tetragonal RhPt12In3 [P4/mmm] | r2SCAN | calculated Eg 0.00 eV
monoclinic CsAlTe2 [C2/c] | HSE06 | calculated Eg 2.78 eV
wurtzite-derived Zn3MoN4 | HSE06 | calculated Eg 3.29 eV
orthorhombic ZnInSb [Pnma] | HSE06 | calculated Eg 0.00 eV
monoclinic Y6ZnTe3S2 [C2/m] | HSE06 | calculated Eg 0.00 eV
orthorhombic La2ScTaO7 [Imma] | GW (G0W0@r²SCAN) | calculated Eg 5.56 eV
rhombohedral Cs3La3ZrSe8 [R-3m] | HSE06 | calculated Eg 2.41 eV
CaZrPt2Ga2 [P-3m1] | r2SCAN | calculated Eg 0.00 eV
monoclinic Ba2AuBi2 [C2/m] | HSE06 | calculated Eg 0.00 eV
Na2Tm2US6 [C2/m] | HSE06 (remark: 4f levels left out) | calculated Eg 2.81 eV
monoclinic CaBi4O9 [P2/c] | HSE06 | calculated Eg 2.19 eV
PbFCl-type BaHCl | HSE06 | calculated Eg 4.52 eV
monoclinic Rb2SrUS4 [P2/m] | HSE06 | calculated Eg 2.57 eV
monoclinic Ta6Nb3Zn [P21/m] | r2SCAN | calculated Eg 0.00 eV
tetragonal Cs2NbOCl5 [I4mm] | r²SCAN+rVV10 | calculated Eg 2.39 eV
orthorhombic Ta2O2(SO4)3 [Pna21] | HSE06 | calculated Eg 5.58 eV
NiSn3(PO4)4 [Pm] | HSE06 | calculated Eg 2.04 eV
tetragonal Y5IrTe4 [I4/mmm] | HSE06 | calculated Eg 0.00 eV
trigonal Ba3Sc2WO9 [P-3m1] | HSE06 | calculated Eg 3.87 eV
tetragonal LaNiIrGe2 [I-4m2] | HSE06 | calculated Eg 0.00 eV
orthorhombic RbCeFeS3 [Cmcm] | HSE06 | calculated Eg 1.17 eV
tetragonal CaMg30MnO32 [P4/mmm] | HSE06 | calculated Eg 3.78 eV
orthorhombic NbFeP [Pnma] | HSE06 | calculated Eg 0.00 eV
Ti3Cu4Sn4 [Immm] | r2SCAN | calculated Eg 0.00 eV